Computed values

DFT-HSE06 run on interstitial C near the interface of SiO2 on 4H-SiC(11-20), 2.5 Å into the amorphous SiO2 from interface 2, bonded to 2 O + 1 Si at charge +2, bonded to 2 O + 1 Si at charge -2 (remark: one site in one model; the defect moves or rebonds away from this site; this method missed its lab check) finished: isotropic C-13 hyperfine coupling of the atom with the most spin at charge state +1 = 91.0 MHz